Computed values

1. NbOsO4 [Cmmm], +2% uniaxial strain parallel to [100]: PBE volume per atom 11.6 Å3/atom